Calculated properties

With r2SCAN, we obtain for a defect pair of substitutional N and substitutional N in carbon (#227) (charge +1, D3d symmetry, atom: the other of the defect's two N, with 3 C as neighbours) an on-site force constant (stiffest axis, with all other atoms held) of 44.5 eV/Å², an on-site force constant (middle axis, with all other atoms held) of 44.1 eV/Å² and an on-site force constant (softest axis, with all other atoms held) of 30.4 eV/Å².
Calculations on As on Si's site next to Cl on C's site in 4H-SiC (P63mc) (4H polytype, charge +1, Cs symmetry, atom: the defect's Cl, with 3 Si and 1 As as neighbours) with r2SCAN yield an on-site force constant (stiffest axis, with all other atoms held) of 12.2 eV/Å², an on-site force constant (middle axis, with all other atoms held) of 11.3 eV/Å² and an on-site force constant (softest axis, with all other atoms held) of 8.17 eV/Å².
Calculations on a defect pair of N replacing O and Ga replacing Hf in ordered Hf0.5Zr0.5O2 (#7) (polar orthorhombic phase, Hf and Zr in alternate (001) planes, charge +3, at a 3-fold site of O, C1 symmetry, atom: the defect's N, with 2 O and 1 Ga as neighbours) with r2SCAN (remark: further local modes may be missing) yield an on-site force constant (stiffest axis, with all other atoms held) of 50.0 eV/Å², an on-site force constant (middle axis, with all other atoms held) of 32.7 eV/Å² and an on-site force constant (softest axis, with all other atoms held) of 6.98 eV/Å².
With r2SCAN, we obtain for a defect pair of Mg replacing B and C replacing B in boron nitride (#216) (charge -2, C1 symmetry, atom: the defect's C, with 3 N and 1 B as neighbours) an on-site force constant (stiffest axis, with all other atoms held) of 55.5 eV/Å², an on-site force constant (middle axis, with all other atoms held) of 39.8 eV/Å² and an on-site force constant (softest axis, with all other atoms held) of 28.7 eV/Å².
Calculations on a defect pair of an Y vacancy and N replacing O in cubic yttria (#206) (charge +2, C1 symmetry, atom: the defect's N, with 2 O and 2 Y as neighbours) with r2SCAN yield an on-site force constant (stiffest axis, with all other atoms held) of 52.7 eV/Å², an on-site force constant (middle axis, with all other atoms held) of 49.6 eV/Å² and an on-site force constant (softest axis, with all other atoms held) of 2.02 eV/Å².
Calculations on B replacing Be in wurtzite beryllia (charge +1, C3v symmetry, atom: the defect's B, with 4 O as neighbours) with r2SCAN yield an on-site force constant (stiffest axis, with all other atoms held) of 28.4 eV/Å², an on-site force constant (middle axis, with all other atoms held) of 28.4 eV/Å² and an on-site force constant (softest axis, with all other atoms held) of 27.3 eV/Å².
With r2SCAN, we obtain for a defect pair of interstitial O and Hf replacing La in hexagonal lanthana (#164) (charge -1, C3 but nearly C3v symmetry, atom: the defect's O, with 1 Hf, 7 O and 3 La as neighbours) (remark: the structure may be metastable in r2SCAN) an on-site force constant (stiffest axis, with all other atoms held) of 26.4 eV/Å², an on-site force constant (middle axis, with all other atoms held) of 5.07 eV/Å² and an on-site force constant (softest axis, with all other atoms held) of 5.06 eV/Å².
With r2SCAN, we obtain for interstitial H in cubic Sc2O3 (Ia-3) (charge -1, C3 symmetry, atom: the defect's H, with 4 Sc and 6 O as neighbours) an on-site force constant (stiffest axis, with all other atoms held) of 5.64 eV/Å², an on-site force constant (middle axis, with all other atoms held) of 5.62 eV/Å², an on-site force constant (softest axis, with all other atoms held) of 3.13 eV/Å² and a harmonic zero-point energy with H less that with D of 61 meV.
Calculations on a defect pair of a P-on-In antisite and C replacing P in indium(III) phosphide (charge -1, C3v symmetry, atom: the defect's P, with 1 C and 3 P as neighbours) with r2SCAN yield an on-site force constant (stiffest axis, with all other atoms held) of 17.0 eV/Å², an on-site force constant (middle axis, with all other atoms held) of 7.94 eV/Å² and an on-site force constant (softest axis, with all other atoms held) of 7.93 eV/Å².
With r2SCAN, we obtain for C on Ge's site next to a vacancy of Ge in diamond-cubic Ge (Fd-3m) (at the measured lattice, charge -2, C3v symmetry, atom: the defect's C, with 3 Ge as neighbours) an on-site force constant (stiffest axis, with all other atoms held) of 16.7 eV/Å², an on-site force constant (middle axis, with all other atoms held) of 16.7 eV/Å² and an on-site force constant (softest axis, with all other atoms held) of 3.20 eV/Å².
With r2SCAN, we obtain for a defect pair of interstitial O and interstitial O in hafnia (#29) (charge -4, at a 3-fold site of O, C1 symmetry, atom: the defect's O with the longer distance to its nearest Hf, with 3 Hf and 4 O as neighbours) an on-site force constant (stiffest axis, with all other atoms held) of 29.8 eV/Å², an on-site force constant (middle axis, with all other atoms held) of 16.5 eV/Å² and an on-site force constant (softest axis, with all other atoms held) of 7.84 eV/Å².
With r2SCAN, we obtain for N on Se's site next to P on Se's site in 2H-WSe2 (P63/mmc) (2H polytype, at the measured lattice, charge 0, C1 symmetry, atom: the defect's N, with 3 W as neighbours) an on-site force constant (stiffest axis, with all other atoms held) of 18.5 eV/Å², an on-site force constant (middle axis, with all other atoms held) of 17.4 eV/Å² and an on-site force constant (softest axis, with all other atoms held) of 16.0 eV/Å².